DFT results

amorphous InGaZnO_x (In/Ga/Zn molar ratio 1/2/1), O atom (bonded to 1 In and 2 Ga; 3.91 Å from the defect) at interstitial H (charge +1; as a hydroxyl; nearest metals Zn at 2.4 Å, In at 2.6 Å, In at 2.6 Å, Ga at 2.9 Å and Ga at 3.0 Å); HSE06 on r²SCAN geometries (remark: such values missed their lab check; a learned potential made the glass); ¹⁷O quadrupole coupling constant (C_Q): 5.33 MHz
SnO<sub>2</sub> (P42/mnm) heavily doped with Br to 1.7×10²¹ cm⁻³ (3.12% substitution of O), periodic array of neutral dopants, at the undoped r2SCAN lattice, site symmetry m, no spin-orbit coupling; LAK on r²SCAN geometries (remark: not checked against measurements; another form is close in energy, and other methods may prefer it); Fermi energy above the conduction band edge for jellium doping of the pure host to the same electron density: 1.542 eV
P_In near the Al<sub>2</sub>O<sub>3</sub>/In-terminated InP(001) interface, 0.9 Å into the InP from interface 1, the upper cation-terminated (001) face of InP against Al2O3, at a site bonded to 3 O + 2 P; TASK (remark: one site in one model; the same calculation in HSE06 missed its lab check); 0/-1 trap level above the InP valence band edge: 1.12 eV
zinc-blende indium phosphide in F-43m, Ag<sub>i</sub>, Δμ<sub>i</sub> = 0 for all elements, relative to the elemental phases; HSE06 (remark: a lower state may be missing; not checked against measurements); formation energy with the Fermi level at midgap: 1.24 eV; favored charge state for the Fermi level at the gap center: 1 e; formation energy at the VBM for charge state +1: 0.53 eV
amorphous In-Ga-Zn oxide (In:Ga:Zn = 2:1:3), In atom (bonded to 6 O; to 5 O without the defect; 3.81 Å from the defect) at an O vacancy holding two H (charge 0; as two H on metals; the missing O was bonded to 1 In and 2 Zn; nearest metals Zn at 2.2 Å, In at 2.2 Å, Zn at 2.4 Å, In at 2.9 Å and Zn at 3.2 Å); LAK on r²SCAN geometries (remark: such values missed their lab check, which had only other elements; a learned potential made the glass; the sign means little, as η is near 1); ¹¹⁵In quadrupole coupling C_Q (eQV_zz/h): 161 MHz
free-standing (010) slab of nonpolar orthorhombic (Pbcn) HfO<sub>2</sub> with 4 cation layers, indices in the a, b, c = 4.9, 5.7, 5.2 Å setting, adsorbate-free; one-shot HSE06 on r²SCAN+rVV10 orbitals and geometries (remark: this method missed its lab check; the k-mesh can miss a band edge); ionization energy (IE) from the bulk VBM to the mean vacuum level of the two faces: 8.63 eV
Ni monomer at a B step, the kind with triangular microfacets, on Ni(111); transition-state theory on RPBE (remark: the same calculation in r2SCAN+rVV10 missed its lab check on barriers); jump rate per path parallel to the step at its foot, 25 °C: 1.5e+06 s⁻¹; jump rate per path parallel to the step at its foot, 100 °C: 2.5e+07 s⁻¹; jump rate per path parallel to the step at its foot, 250 °C: 6.3e+08 s⁻¹; jump rate per path parallel to the step at its foot, 400 °C: 3.8e+09 s⁻¹
(101) surface of α-cristobalite SiO<sub>2</sub> with a single-silanol density of 4.9 nm⁻², surface O atom (bonded to H and Si, and to Al of the adsorbate; 0.1 Å below the adsorbate-free surface's top heavy atom) beside the adsorbed product of the step O-AlMe(OiPr)* + H → O-Al(OiPr)(CH2)* + H2 (earlier: AlMe2(OiPr) monomer binds at O-H and loses Me as CH4), surface coverage 0.61 nm⁻²; HSE06 ΔSCF on r²SCAN+rVV10 geometries (remark: its lab check passed, but had no case like this; the product may have lower forms); O 1s core-level binding energy (CLBE, from the surface's pre-adsorption vacuum level, aligned to one measured peak): 539.99 eV; binding energy offset of the oxygen 1s photoemission peak from the substrate's own peak: 2.04 eV